Computed values

compound & symmetry & case & method & remark & result & experimental value \\
\hline
MoO3-II & P21/m & P substituting for O (site 2 of 3), 1 in 24 & r²SCAN+rVV10 & - & ΔE_sub 4.98 eV & - \\
NiCu & C2/m & (110) surface, 9.6 Å film & DFT-PBE & - & average DOS within approximately ±0.2 eV of the Fermi level 1.188 states/eV per atom; DOS spin polarization near EF -60.83 %; largest atomic spin magnetic moment 0.528 μ_B & - \\
Au₃CuIn₂ & P4mm, #99 & - & SevenNet-0 (machine-learned potential) & - & elastic tensor component C44 14.29 GPa; ν (Hill average) 0.458 & - \\
GST-124 & R3m, #160 & nanosheet, 2L & rev-vdW-DF2 & - & mean nearest-neighbour distance 2.978 Å; thickness d from the bottommost to the topmost atom 25.09 Å; avg. interlayer spacing 14.00 Å & - \\
iridium monosilicide & P2₁3, #198 & Fe incorporated on the Ir sublattice (Fe(Ir)), substitution level 1/16 & MACE-MPA-0+D3(BJ) (machine-learned potential) & - & ΔE_sub 0.20 eV & - \\
ThPd₂Si₂ & - & (100)-oriented film, around 10 angstroms thick, outermost palladium swapped out for nickel & DFT (LDA) & - & theoretical bandgap 0.00 eV & - \\
Ag₂In₅ & C2/m, #12 & - & DFT-r2SCAN & - & average DOS within approximately ±0.2 eV of the Fermi level 0.381 states/eV per atom & - \\
cubic elpasolite Rb₂KVF₆ & - & O incorporated on the F sublattice (O(F)), 16.7% O substitution & PW91 & - & average DOS within approximately ±0.4 eV of the Fermi level 0.040 states/eV per atom; DOS spin polarization near EF 99.94 %; net spin magnetisation per cell 1 μ_B; largest atomic spin magnetic moment 1.007 μ_B & - \\
InGa2Al3P3As3 & Cm & - & DFT-PBEsol & - & crystal density 4.050 g cm⁻³; mean nearest-neighbour distance 2.400 Å; a 6.899 Å; unit-cell parameter b 11.95 Å; lattice parameter c 6.886 Å; conventional-cell β 109.5 deg & - \\
ZrTa₂C₃ & P3̄m1, #164 & Ti incorporated on the Ta sublattice (Ti(Ta)), substitution level 1/8 & optB88-vdW & - & average DOS within approximately ±0.4 eV of the Fermi level 0.282 states/eV per atom & - \\
Mo₂SSe₃ & Imm2, #44 & neutral Mo vacancy defect (v(Mo)) (next to 4 S and 2 Se), simulation box of 24 atoms & r²SCAN+D3(BJ) & doubtful: the moment doesn't fit the electron count, so bands are partly filled on this k-mesh & net spin magnetisation per cell 2.124 μ_B; largest atomic spin magnetic moment 0.363 μ_B & - \\
NaLiY₂O₄ & P2₁, #4 & neutral Na antisite on the Y site (Na(Y)) (site 2 of 2), simulation box of 32 atoms & DFT-PBEsol & - & net spin magnetisation per cell 1.999 μ_B; largest atomic spin magnetic moment 0.173 μ_B & - \\
In2Al3P2As3 & R3m & (11-20) surface, 4.1 Å film & DFT-PBEsol & - & electron affinity 3.74 eV & - \\
CdI2-type stannic selenide & - & - & r²SCAN+D3(BJ) & - & theoretical bandgap 0.94 eV & band gap 1.0 eV \\
CoAl₆ & - & (001)-oriented film, around 13 angstroms thick, outermost aluminum swapped out for gallium & optB86b-vdW & - & work function φ 4.30 eV & - \\
AuIn₄(100) surface & C2/m, #12 & 12.1 Å thick & rSCAN & - & theoretical bandgap 0.00 eV & - \\
GeSi₂N₄(010) surface & P2₁/m, #11 & 4.5 Å thick & HSE06@PBE & - & theoretical smallest valence-to-conduction band gap at the same k-point 1.889 eV & - \\
alpha-dibismuth triselenide & - & nanosheet, 2L & DFT (LDA) & - & ionization potential 5.90 eV & - \\
HfVO₄ & Cmmm, #65 & - & DFT-PBEsol & - & cell volume per atom 11.0 A^3/atom & - \\
ReSSe & P3̄m1, #164 & - & PBE+D3(BJ) & - & average DOS within approximately ±0.2 eV of the Fermi level 0.565 states/eV per atom & - \\
YScNb₂O₈ & P2, #3 & - & DFT-r2SCAN & doubtful & me* 2.21 m_0 & - \\
Sn₂Pb₂P₂BrCl & P2/m, #10 & - & PET-OMAD-S (machine-learned potential) & - & cell volume per atom 26.8 A^3/atom & - \\
WMoSe₃Te & - & nanosheet & HSE03 & doubtful & ionization potential 5.56 eV & - \\
SnGeSeTe & Pmc21 & sheet, 4 layers & HSE06@PBE & doubtful & ionization potential 4.51 eV & - \\